First-principles data

ωB97M(2)//PBE0-D3(BJ) predicts that the gas-phase reaction Co2(CO)8 → Co2(CO)7 + CO (remark: not checked against measurements; far from the other functionals; a ground state's spin is unsure) has a Δ_rH(298 K) of 217.9 kJ mol⁻¹. RPBE ΔSCF on r2SCAN+rVV10 geometries predicts that a Ru atom (bonded to 6 C, and to 3 Ru of the surface) of intact adsorbed (2,4-dimethylpentadienyl)(ethylcyclopentadienyl)ruthenium on bare Ru(0001) (coverage 0.99 per nm²) (remark: not checked against measurements; partly dissociated, with a bond stretched by over 18%; less sure for a transition metal in a compound) has a core-level Ru 3d5/2 binding-energy shift (relative to Ru bonded to 10 C in gaseous Ru(EtCp)(dmpd), after adding the adsorbate-free surface's work function) of -0.86 eV. RPBE//r2SCAN+rVV10 gives the reaction SiH2Cl2(g) → SiH2Cl* + Cl* (dissociative adsorption) at the two atoms of one dimer (bare Si and bare Si) on Si(001)-(2×1):H with one P atom immediately below the reaction site, which is itself not part of the H coverage (cell cross-section 2.36 nm² parallel to the surface) (remark: not checked against measurements) a binding energy before reaction (negative if bound) of 0.21 eV and a reaction energy relative to the separated reactants of -0.64 eV. ωB97X-D3(BJ) gives the RhCl3 + HCOOH → Rh(HCOO)Cl2 + HCl TS (protolysis, gas phase) (reaction path with spin multiplicity 3) an abs(ν_imag) of 198 cm^-1, a q_Hirshfeld (first reactant fragment) of 0.13 e and an α minus β electron population on the first reactant's atoms of 1.91.